DFT results

Calculations on the dissociation of adsorbed Mo(NH)(PF₃) into adsorbed MoN(PF₃) and H on Mo/N-terminated β-Mo₂N(001) with r2SCAN+rVV10//rev-vdW-DF2 (remark: the same calculation in rev-vdW-DF2 missed its lab check; the barrier may be far too high, as the path may not begin at the reactant's lowest pose) yield an activation barrier relative to the adsorbed reactant of 1.63 eV.
With scalar-relativistic CCSD(T), we obtain for a neutral Li atom interacting with a neutral C atom in vacuum (lowest electronic state found, relative to the separate atoms) (remark: not checked against measurements) a two-body interaction energy at 0.25 Å separation of 342.8 eV, a two-body interaction energy at 0.3 Å separation of 231.4 eV, a two-body interaction energy at 0.35 Å separation of 160.3 eV, a two-body interaction energy at 0.4 Å separation of 113.8 eV, a two-body interaction energy at 0.45 Å separation of 82.60 eV and a two-body interaction energy at 0.5 Å separation of 61.40 eV.